Simulation summary

compound & symmetry & system & theory & remark & surface energy [J/m2] \\
\hline
trigonal BaAlSnH (barium aluminum tin hydride) & P3m1 & (112̄0) surface plane, 11.4 Å film & DFT-LDA & doubtful: it includes the strain energy of another functional's geometry & 0.90 \\
orthorhombic Ca₄AgCuN₂ (calcium silver copper nitride) & Amm2 & (010) surface plane, 8.8 Å film & r2SCAN meta-GGA & - & 1.08 \\
Rb2PdH4 & I4/mmm & (100) surface, 6.0 Å film & SOGGA & doubtful: it includes the strain energy of another functional's geometry & 0.19 \\
ZrTiO4 & I41md & (110) surface, 9.4 Å film & rigid-ion Morse (force field) & - & 2.06 \\